Calculated properties

With DFT (PBEsol), we obtain for AgCo4 [#87] (-3% biaxial strain in the (001) plane) a density of electronic states g(E) within roughly 0.2 eV on either side of the Fermi level of 0.966 states/eV per atom, a spin polarization around the Fermi energy of -67.63 %, a highest spin magnetic moment among all atomic sites of 1.632 μB, a magnetocrystalline anisotropy energy (positive for an easy axis) of 0.046 meV per atom, a MCA energy density (+ easy axis, − easy plane) of 0.645 MJ/m³ and an orbital moment m_orb of the most strongly magnetic element of 0.078 μB.
Calculations on AgH4WNS4 [#82] with rev-vdW-DF2 yield a calculated direct band gap of 1.895 eV.
Calculations on K4HF3 [Pm-3m] with DFT (PBEsol) yield a static ε_r of 6.5.
Calculations on VMnAl2 [#123] (-3% biaxial strain in the (001) plane) with HISS yield a density of electronic states g(E) within roughly 0.2 eV on either side of the Fermi level of 0.292 states/eV per atom, a spin polarization around the Fermi energy of -56.63 % and a highest spin magnetic moment among all atomic sites of 3.450 μB.